Calculated properties

## trigonal Cd₂MgSeTe₂ (space group P3m1)
PBE results
remark: doubtful
low-frequency dielectric constant: 10.6

## cubic ordered Cs₀.₇₅Rb₀.₂₅Cl (space group Im3̄m)
PBEsol results
low-frequency dielectric constant: 9.2

## cubic CdSr₃F₈ (space group Pm3̄m)
PBEsol results
low-frequency dielectric constant: 7.8

## rhombohedral ordered Mg₀.₅Zn₁.₅Sn₀.₅Si₀.₅O₄ (space group R3m)
r2SCAN+D3(BJ)-ATM results
low-frequency dielectric constant: 12.9